HISS predicts that missing O atom near the interface of amorphous SiO₂ with amorphous InGaZnO₄ (2.2 angstroms inside the InGaZnO₄ (amorphous) from interface 1) (remark: one site in one model; shallow levels aren't counted; a lower structure may be missing) has a q(EF = E_VBM), a-InGaZnO₄ of 2 e and an equilibrium charge state at EF = EC in a-InGaZnO₄ of 0.00 e.
HISS gives an O vacancy plus added NH near the interface between amorphous Al₂O₃ and the amorphous InGaZnO₄ beneath it (0.7 angstroms inside the InGaZnO₄ (amorphous) from interface 2) (remark: one site in one model; shallow levels aren't counted; the passivant doesn't stay bonded at the defect; includes a wider rearrangement of the stack) a q(EF = E_VBM), a-InGaZnO₄ of 4 e and an equilibrium charge state at EF = EC in a-InGaZnO₄ of 0.00 e.